First-principles data

the reactant complex of the gas-phase silylation RuCl2(CO)3 + Si2H6 → Ru(SiH3)Cl(CO)3 + SiH3Cl, singlet by r2SCAN-D4//ωB97X-D3(BJ) (remark: not checked against measurements) -> enthalpy change from the free reactants at 298 K -57.8 kJ mol⁻¹
Ge–H bond scission by HF2⁻(aq) in the SiGe model cluster Ge(SiH3)2(OH)–H, with 3 extra water molecules treated explicitly, 1 mol L⁻¹ etchant, direct pathway involving no adduct by ωB97M-V/SMD//B3LYP-D4 (remark: this method missed its lab check) -> electronic energy of the reactant complex relative to the isolated reactants -35.3 kJ mol⁻¹, electronic energy of the transition state relative to the separated reactants (Ge-F forms, Ge-H breaks and H transfer) 57.3 kJ/mol, ΔE_elec of the product complex vs. separated reactants -47.7 kJ mol⁻¹
amorphous In-Ga-Zn oxide (In:Ga:Zn = 1:3:6), O atom (bonded to 2 Ga and 2 Zn at 1.83 to 2.21 Å), defect-free, quenched sample 2 by HSE06 on r2SCAN geometries (remark: such values missed their lab check; a learned potential made the glass) -> ¹⁷O QCC (C_Q) -3.18 MHz
ion-pair production in the gas phase (e + MoO2F → MoO2⁺ + F⁻ + e) by r2SCAN-D4//ωB97X-D3(BJ) (remark: not checked against measurements) -> 0 K thermochemical limit for the reaction 11.30 eV
SiI2CH2CHCH2 on the Si-terminated PtSi(011) surface (axes b < a < c) by rev-vdW-DF2 -> shortest C–Si bond length between adsorbate and surface 1.95 Å, shortest Si–Pt bond length between adsorbate and surface 2.37 Å, shortest I–Si bond length between adsorbate and surface 2.70 Å, maximum C-C bond length within the adsorbate 1.57 Å, C–Si bond distance in the adsorbate 1.92 Å, longest intra-adsorbate Si-I bond length 2.68 Å
a-In–Ga–Zn–O with cation ratio In:Ga:Zn = 1:2:1, O atom (bonded to 1 In, 2 Ga and 1 Zn; 2.81 Å from the defect) at interstitial H (charge -1; as H on metal; nearest metals Zn at 1.6 Å, In at 1.9 Å, Ga at 2.8 Å, In at 2.9 Å and In at 2.9 Å) by HSE06 on r2SCAN geometries (remark: such values missed their lab check; a learned potential made the glass; usually not the lowest form at this charge; the sign means little, as η is near 1) -> ¹⁷O QCC (C_Q) -2.44 MHz
gas-phase reaction BCl2(NEt2) → BCl(NEt2) + Cl by PBE0-D3(BJ) -> B-Cl bond length to the leaving ligand in the reactant 1.770 Å, sum of Wiberg-Mayer bond orders to the leaving ligand 1.11, relaxed force constant of the cleaved bond, before cleavage 321 N/m, Σq_Bader over the atoms of the leaving ligand, reactant state -0.72 e, unrelaxed electronic dissociation energy 507 kJ mol⁻¹
the asymmetric 48.2° grain boundary (5 -7 1)/(-1 -1 1) (Σ15) in L12 Ni3Si by PBEsol (remark: not checked against measurements) -> GB energy 1.4 J m⁻²
gaseous Ru(CO)3(tBu-dad)⁺, doublet, cation of: tricarbonyl(1,4-di-tert-butyl-1,4-diazabutadiene)ruthenium by ωB97X-D3(BJ) -> Hirshfeld charge q(Ru) 0.34 e, algebraically smallest Hirshfeld charge of an individual carbon monoxide ligand 0.03 e, most positive stockholder (Hirshfeld) charge on a single carbon monoxide ligand 0.05 e, Hirshfeld charge on the 1,4-di-tert-butyl-1,4-diazabutadiene ligand 0.55 e, Hirshfeld spin population on the Ru atom 0.59, lowest Hirshfeld ligand spin population ρs(CO) 0.06
m-phase ZrO2 (P21/c) with a cerium content of 12.5% of all cations, in-plane cell vectors of the polar phase's (001) plane scaled by 0% biaxial strain, own orientation of lowest energy, one special quasi-random Zr28Ce4O64 cell by r2SCAN+rVV10 -> average dynamical charge of Ce, Born (transverse) 5.57 e, average dynamical charge of Zr, Born (transverse) 5.36 e, average dynamical charge of O, Born (transverse) -2.69 e
Ga-Zn-O in the amorphous phase (Ga:Zn at. ratio 1:1), O atom (neighbours Zn at 1.96 Å (which has 4 O), Zn at 1.98 Å (4 O), Zn at 2.02 Å (4 O), Zn at 2.09 Å (5 O)), quenched sample no. 2, free of defects by HSE06 ΔSCF on r2SCAN geometries (remark: not checked against measurements; a learned potential made the glass) -> XPS chemical shift ΔEb of the O 1s level relative to its mean in the defect-free film -0.57 eV
gaseous Al(NMe2)3 by r2SCAN+rVV10 -> dimerization energy per dimer, negative if bound -2.11 eV
Ta (space group Im-3m), step running along the [1-10] direction on the (110) facet, no reconstruction, monolayer-high, from the (3 3 -2) vicinal surface with 4.9 Å wide terraces by LDA on rescaled PBEsol geometries (remark: such dipoles came out smaller than the few measured ones) -> dipole moment per step-edge period μ_step (positive for a work function decrease) 0.500 D
a-SiO2 with an OH site density of 4.1 sites/nm², reaction O-H* + RuCp2 → O-Ru(C5H5)* + CpH (RuCp2 = bis(cyclopentadienyl)ruthenium) at a full inhibitor layer of butylphosphonic acid (bound by BuPO3H2 + OH* → PC4H10O3* + H2O; 3.4 per nm²), less one molecule per cell,, surface cell area 1.45 nm² by ωB97M-V//r2SCAN+rVV10 (remark: not checked against measurements; one patch of a glass that a learned potential made; the slab has a lower form) -> adsorbed-product state energy with respect to the isolated reactants 0.72 eV
B1 N1 (space group F-43m), H_i, charge 0, spin 1/2, about C3v symmetry, nucleus: H with 1 N at 1.05 Å and 1 B at 1.31 Å, part of the defect, 1.31 Å from the atom with the most spin by HSE06 -> isotropic hyperfine constant a of the ¹H nucleus 15.0 MHz, ¹H dipolar hyperfine coupling T (A∥ = a_iso + 2T) 55.9 MHz, atomic spin population (Voronoi partitioning) 0.153 electrons, net s-electron spin within the atom's projector augmented-wave sphere 0.008 electrons, local p-channel spin population (PAW-sphere projection) 0.044 electrons
oxygen vacancy in amorphous indium–gallium–zinc oxide (In:Ga:Zn atomic ratio 4:2:3), EF at CBM, ½O2 as reference state, 168-atom structure no. 2 by HISS (remark: a learned potential made the glass; not checked against measurements) -> ΔEf(min) + ΔEm(long-range) for charge state +2 4.18 eV
gas-phase electron-impact dissociative ionization ReBr + e⁻ → Br⁺ + Re + 2e⁻ by PBE0-D3(BJ)//ωB97X-D3(BJ) (remark: not checked against measurements; includes a large, rough spin-orbit shift; a ground state's spin is unsure) -> 0 K thermochemical limit for the reaction 14.64 eV
amorphous In-Ga-Zn oxide (In:Ga:Zn = 3:1:2), O atom (bonded to 2 In, 1 Ga and 1 Zn; 2.52 Å from the defect) at an O vacancy holding two H (charge +2; as one H on metal and a hydroxyl; the missing O was bonded to 2 In, 1 Ga and 1 Zn; nearest metals In at 2.0 Å, In at 2.2 Å, Ga at 2.2 Å, Zn at 2.9 Å and Ga at 3.4 Å) by HSE06 on r2SCAN geometries (remark: such values missed their lab check; a learned potential made the glass) -> ¹⁷O QCC (C_Q) -2.14 MHz
InGaZnO4 (R3m) with Ge on 11.1% of the In sites (1.4×10²¹ cm⁻³), crystal with Ga and Zn in separate layers, periodic array of neutral dopants, at the undoped r2SCAN lattice, no spin-orbit coupling by LAK on r2SCAN geometries (remark: not checked against measurements) -> dopant scattering strength for electrons 1.51 eV from the band edge at scattering vector 0.73 Å⁻¹, as rms matrix element times cell volume 14 eV Å³
substrate-free Hf0.5Zr0.5O2 film with a thickness of 8 cation layers, cut parallel to the (011) plane of the polar Pca21 crystal, P ∥ c, alternating Hf/Zr planes, 1 NH3(ads)/37 Å² on each face by one-shot HSE06 on r2SCAN+rVV10 orbitals and geometries (remark: this method missed its lab check; it may have no barrier to the lower form; sensitive to the arrangement of H; only metastable; the k-mesh can miss a band edge) -> ionisation energy I from bulk Ev at the surface with positive bound charge 6.29 eV, ionization energy (IE) from the bulk VBM at the face with negative polarization charge 8.37 eV
Ir1 O2 (space group P42/mnm), Cu diffusing interstitially by optB86b-vdW on r2SCAN geometries (remark: not checked against measurements; a structure wasn't relaxed in its final electronic state) -> Em along [001] 0.08 eV, activation energy for migration in three dimensions 2.65 eV, solution energy at the highest saddle point, relative to bulk Cu 3.07 eV
the gas-phase dissociation SnCl(NH2)3 → Sn(NH2)3 + Cl by ωB97M-V//ωB97X-D3(BJ) (remark: not checked against measurements) -> bond dissociation energy D_0 3.95 eV
bare C54-TiSi2(001), surface Si atom (bonded to Si and 4 Ti, and to Si of the adsorbate; 0.2 Å above the adsorbate-free surface's top heavy atom) beside reacted SiMe3Cl (split into C3H9Si (on Si and Ti) and Cl (on Ti)), coverage 0.64 per nm² by r2SCAN ΔSCF on r2SCAN+rVV10 geometries (remark: its lab check passed, but had no case like this; the thin slab distorts; the surface is metastable, as it has a lower form; other products may be lower) -> binding energy of the Si 2p3/2 photoemission line (zero at the Fermi level, calibrated using one measured line) 99.14 eV, ΔBE(Si 2p3/2) vs. the substrate peak 0.16 eV, Si 2p3/2 core-level shift excluding final-state screening, relative to the same line of the substrate 0.21 eV, final-state contribution to the Si 2p3/2 core-level shift relative to the substrate peak -0.05 eV
the reaction SiH2(CH3)2* → SiH2CH3* + CH3* on Co(0001) by harmonic transition-state theory on RPBE//rev-vdW-DF2 (remark: the path may rise further; it probably has a faster way to split; only an estimate, as no saddle converged; further bonds break past the saddle; the reactant is unbound in this method, so this means little) -> log10 of the forward rate constant in s⁻¹ at 200 °C 9.4, log10 of the forward rate constant in s⁻¹ at 300 °C 9.9, log10 of the forward rate constant in s⁻¹ at 400 °C 10.2
acid dissociation [GeF(OH)3(H2O)] ⇌ [GeF(OH)4]⁻ + H⁺ in water by LC-ωPBE-D3(BJ)/SMD//B3LYP-D4 with no outer waters and a literature proton hydration energy (remark: the same calculation in ωB97M-V/SMD missed its lab check; the method's mean absolute error on like measurements is 4.1 log units) -> acid ionization constant (pK_a) at 25 °C 5.3
phosphosilicate glass with one P to eight Si (modelled as Si32P4O74), one HF molecule by transition-state theory on rev-vdW-DF2 on r2SCAN+rVV10 geometries (remark: not checked against measurements; the glass is a bond-switching model; uncertain by an order of magnitude or more; a real film may be far more permeable; in some cells a lower path may be missing) -> log10 permeability in mol/(m s Pa) at 200 °C (dilute-gas limit, median of 5 cells) -15.4, log10 permeability in mol/(m s Pa) at 400 °C (dilute-gas limit, median of 5 cells) -15.1, log10 permeability in mol/(m s Pa) at 900 °C (dilute-gas limit, median of 5 cells) -14.8
Ge-Si bond-breaking step in wet etching of SiGe (modeled by the Ge(SiH3)2F-SiH3 cluster) by liquid water, associative pathway in pure water, 3 extra explicit H2O by LC-ωPBE-D3(BJ)/SMD//B3LYP-D4 (remark: this method missed its lab check; no saddle was found, so a constrained structure stands in for it) -> ΔG_TS1 relative to the sum of the isolated reactants (Ge–O bond making, T = 25 °C) 30.2 kJ mol⁻¹
the gas-phase dissociation WO2(OiPr)2 → WO2(OiPr) + OiPr by B2GP-PLYP-D3(BJ)//ωB97X-D3(BJ) (remark: not checked against measurements) -> bond dissociation energy D_0 4.95 eV
HCl adsorbed on bare Ge(111), with adatoms and rest atoms (2×2), coverage 0.60 per nm², intact by ωB97M-V//r2SCAN+rVV10 (remark: the same calculation in r2SCAN+rVV10 missed its lab check) -> electronic adsorption energy ΔE_ads, exothermic negative -0.27 eV
amorphous phase of Ta50Si20N30, spin-restricted by RPBE on rescaled r2SCAN cells (remark: not checked against measurements; a learned potential made the glass) -> ρm 11.92 g/cm^3
amorphous Ga-Zn oxide (Ga:Zn = 1:5), Zn atom (bonded to 3 O; 3.78 Å from the defect) at an O vacancy holding two H (charge +2; as one H on metal and a hydroxyl; the missing O was bonded to 4 Zn; nearest metals Zn at 2.1 Å, Zn at 2.2 Å, Zn at 2.3 Å, Zn at 2.8 Å and Zn at 3.7 Å) by LAK on r2SCAN geometries (remark: such values missed their lab check; a learned potential made the glass) -> C_Q (e²qQ/h) of ⁶⁷Zn 52.9 MHz
amorphous InGaZnO4 with a low mass density of 5.53 g cm⁻³, O atom (neighbours Ga at 1.85 Å (which has 4 O), Zn at 1.89 Å (4 O), In at 2.10 Å (5 O)), defect-free, melt-quenched sample 3, broadened by 1 eV, energy scale aligned to the experimental peak of ZnO by r2SCAN with half a core hole (remark: not checked against measurements; a learned potential made the glass) -> O K-edge absorption cross section at the 1st of 2 peaks 0.94 Mb, O K-edge XAS peak cross-section (peak 2 of 2) 0.94 Mb